{"compound": "W2Ru2Cu3Ni", "space_group": "Cmmm", "method": "HSE06", "computed band-gap energy [eV]": 0.0}
{"compound": "Nb5Se4", "space_group": "I4/m", "system": "+1.5% uniaxial strain along [100]", "method": "r2SCAN", "unit-cell parameter c [Å]": 3.442, "density [g/cm3]": 7.574, "avg. NN distance rNN [Å]": 2.642, "shortest Nb–X distance (X in the first shell) [Å]": 2.601, "largest Nb–ligand distance in the first coordination shell [Å]": 2.890, "average Poisson strain [%]": -0.568, "experiment": "unstrained Nb5Se4 (Ti5Te4 type, I4/m): a = 9.871, c = 3.453 Å"}
{"compound": "trigonal TiZrTaSe6", "space_group": "P3m1", "system": "(0001) in-plane biaxial strain of +3%", "method": "rev-vdW-DF2", "electronic DOS in a window of about ±0.2 eV centered on the Fermi energy [states/eV per atom]": 0.410}
{"compound": "tetragonal ordered In0.8Al0.2P", "space_group": "I-4m2", "method": "r2SCAN", "E_form [eV/atom]": -0.4}
{"compound": "Zr6IrBiSb", "space_group": "P-62m", "method": "r2SCAN", "cell volume per atom [Å³ per atom]": 22}
{"compound": "Mo5CoPd3Pt", "space_group": "Pmm2", "method": "EAM (force field)", "remark": "without LO-TO splitting", "highest Γ-point phonon frequency [cm⁻¹]": 201}
{"compound": "chalcopyrite CdSnP2", "system": "+2% equibiaxial strain in (100), other strain components zero", "method": "HSE06", "computed band-gap energy [eV]": 1.0, "experiment": "unstrained CdSnP2 (chalcopyrite, I-42d): band gap 1.17 eV (direct, lowest interband transition A)"}
{"compound": "monoclinic ordered Hf1.5Zr0.5C", "space_group": "Pm", "method": "PBEsol", "cell volume per atom [Å³ per atom]": 16}
{"compound": "orthorhombic HgZnSeTe", "space_group": "Pmm2", "method": "LDA", "G_VRH [GPa]": 19.54, "E_Hill [GPa]": 52.52, "ν_VRH": 0.344, "isotropic aggregate VP [km/s]": 3.399, "speed of sound (shear waves, polycrystal) [km/s]": 1.657, "Debye temperature ΘD from the average sound velocity [K]": 183.5}
{"compound": "Cs4MgCdSi2", "space_group": "C2/m", "method": "PET-MAD-S 1.6+D3(BJ) (machine-learned potential)", "E_form [eV/atom]": 0.0}
{"compound": "orthorhombic La2LiAuIn4", "space_group": "Amm2", "method": "PET-OMat-S (machine-learned potential)", "cell volume per atom [Å³ per atom]": 25}
{"compound": "AgAl2S4", "space_group": "P-42m", "system": "+1.5% biaxial strain in the (001) plane, other dimensions held", "method": "BLYP", "electronic DOS in a window of about ±0.2 eV centered on the Fermi energy [states/eV per atom]": 0.771, "strain energy Es [meV per atom]": 2.954, "average in-plane stress (tensile positive) [GPa]": 1.355}